{"formula": "am-InGaZnO4", "case": "Ga atom (bonded to 4 O at 1.84 to 1.88 Å), pristine, quenched model 6", "xc": "r2SCAN with semicore states", "remark": "such values missed their lab check; a learned potential made the glass", "⁷¹Ga C_Q [MHz]": 18.2}